Simulation summary

Task: estimate the r2SCAN result for tetragonal MnPd₁₂Cu₃ in No. 123.
Answer: states at the Fermi level 0.92 per eV per atom

Q: What does r2SCAN give for tetragonal ScAu₂Zn in No. 123?
A: The states at the Fermi level is 0.40 per eV per atom.